{"formula": "Ga2O3", "sg": "R3m", "case": "-1.5% biaxial strain in the (0001) plane", "xc": "BEEF-vdW", "elastic strain energy [meV per atom]": 7.081, "mean biaxial stress (tension positive) [GPa]": -6.871}
{"formula": "MoSi2-type PdTi2", "case": "-0.75% biaxial strain in the (110) plane", "xc": "PET-MAD-S 1.6 (machine-learned potential)", "elastic strain energy [meV per atom]": 1.235, "mean biaxial stress (tension positive) [GPa]": -1.682}
{"formula": "HfBa2S4", "sg": "I4/mmm", "case": "-0.75% biaxial strain in the (001) plane", "xc": "SevenNet-0+D3(BJ) (machine-learned potential)", "elastic strain energy [meV per atom]": 1.209, "mean biaxial stress (tension positive) [GPa]": -0.949}
{"formula": "stannite Cu2CdSnSe4", "sg": "I-42m", "case": "+4.5% uniaxial strain along [001], other dimensions held", "xc": "r2SCAN", "elastic strain energy [meV per atom]": 11.34, "longitudinal stress in uniaxial tension (+) or compression (−) [GPa]": 3.224}
{"formula": "cinnabar (HgS)", "sg": "P3221", "case": "+1.6% biaxial strain in the (11-20) plane, other dimensions held", "xc": "r2SCAN+D3(BJ)", "elastic strain energy [meV per atom]": 2.130, "mean biaxial stress (tension positive) [GPa]": 0.845}
{"formula": "tetragonal ZrO2", "case": "-1% biaxial strain in the (100) plane", "xc": "PET-MAD-S 1.6 (machine-learned potential)", "elastic strain energy [meV per atom]": 2.124, "mean biaxial stress (tension positive) [GPa]": -3.078}
{"formula": "ordered CuIn0.5Ga0.5SeS", "sg": "Fmm2", "case": "-2.25% uniaxial strain along [010], other dimensions held", "xc": "r2SCAN", "elastic strain energy [meV per atom]": 4.544, "longitudinal stress in uniaxial tension (+) or compression (−) [GPa]": -3.072}
{"formula": "zinc-blende BN", "case": "+2.4% uniaxial strain along [001], other dimensions held", "xc": "r2SCAN", "elastic strain energy [meV per atom]": 8.183, "longitudinal stress in uniaxial tension (+) or compression (−) [GPa]": 19.16}
{"formula": "ordered Hf0.2Zr0.8S0.6Se1.4", "sg": "P3m1", "case": "+3% uniaxial strain along [11-20], other dimensions held", "xc": "r2SCAN+rVV10", "elastic strain energy [meV per atom]": 8.349, "longitudinal stress in uniaxial tension (+) or compression (−) [GPa]": 3.505}
{"formula": "Hg2Cd4S4TeSe", "sg": "P1", "case": "+4.5% biaxial strain in the (001) plane", "xc": "PBEsol", "elastic strain energy [meV per atom]": 27.45, "mean biaxial stress (tension positive) [GPa]": 3.575}
{"formula": "CaKBr3", "sg": "Cmcm", "case": "-0.75% biaxial strain in the (001) plane", "xc": "PET-OMat-S (machine-learned potential)", "elastic strain energy [meV per atom]": 0.377, "mean biaxial stress (tension positive) [GPa]": -0.244}
{"formula": "Mo5Sc", "sg": "C2/m", "case": "+1.5% biaxial strain in the (001) plane", "xc": "SevenNet-0 (machine-learned potential)", "elastic strain energy [meV per atom]": 2.562, "mean biaxial stress (tension positive) [GPa]": 1.720}
{"formula": "ordered AlP0.5Sb0.5", "sg": "R3m", "case": "-1.2% biaxial strain in the (0001) plane", "xc": "PBEsol", "elastic strain energy [meV per atom]": 3.178, "mean biaxial stress (tension positive) [GPa]": -1.749}
{"formula": "ZnSrO2", "sg": "R-3m", "case": "-2% biaxial strain in the (10-10) plane", "xc": "vdW-DF", "elastic strain energy [meV per atom]": 6.662, "mean biaxial stress (tension positive) [GPa]": -2.712}
{"formula": "TaP", "sg": "I41md", "case": "-0.8% biaxial strain in the (001) plane", "xc": "Hartree-Fock+SOC", "elastic strain energy [meV per atom]": 3.309, "mean biaxial stress (tension positive) [GPa]": -4.461}
{"formula": "TaNaLi2S4", "sg": "P-42m", "case": "+4.5% biaxial strain in the (001) plane", "xc": "PBEsol", "elastic strain energy [meV per atom]": 10.57, "mean biaxial stress (tension positive) [GPa]": 1.102}
{"formula": "In7P2As3Sb2", "sg": "R3m", "case": "-0.75% uniaxial strain along [1-100]", "xc": "HSE06", "elastic strain energy [meV per atom]": 0.461, "longitudinal stress in uniaxial tension (+) or compression (−) [GPa]": -0.650}
{"formula": "ordered Hg0.75Zn0.25S0.25Te0.75", "sg": "R3m", "case": "+2.4% biaxial strain in the (11-20) plane", "xc": "LDA", "elastic strain energy [meV per atom]": 7.991, "mean biaxial stress (tension positive) [GPa]": 1.824}
{"formula": "CoVSi", "sg": "F-43m", "case": "+2.4% biaxial strain in the (001) plane, other dimensions held", "xc": "PET-OMat-S (machine-learned potential)", "elastic strain energy [meV per atom]": 19.68, "mean biaxial stress (tension positive) [GPa]": 9.390}
{"formula": "Al5Ga2P4Sb3", "sg": "R3m", "case": "+4.5% biaxial strain in the (11-20) plane, other dimensions held", "xc": "PBEsol", "elastic strain energy [meV per atom]": 44.60, "mean biaxial stress (tension positive) [GPa]": 6.079}
{"formula": "SiGe", "sg": "R-3m", "case": "+1.5% biaxial strain in the (0001) plane, other dimensions held", "xc": "WC", "elastic strain energy [meV per atom]": 5.987, "mean biaxial stress (tension positive) [GPa]": 2.924}
{"formula": "MgZnSeTe", "sg": "R3m", "case": "+1.6% biaxial strain in the (0001) plane, other dimensions held", "xc": "SevenNet-l3i5 (machine-learned potential)", "elastic strain energy [meV per atom]": 4.916, "mean biaxial stress (tension positive) [GPa]": 1.666}
{"formula": "Ga3Sr3Ge2SbO14", "sg": "P321", "case": "+3% biaxial strain in the (0001) plane", "xc": "r2SCAN+D3(BJ)", "elastic strain energy [meV per atom]": 12.18, "mean biaxial stress (tension positive) [GPa]": 4.653}
{"formula": "Al2GaBP4", "sg": "R3m", "case": "+2.4% biaxial strain in the (0001) plane", "xc": "r2SCAN", "elastic strain energy [meV per atom]": 13.21, "mean biaxial stress (tension positive) [GPa]": 4.648}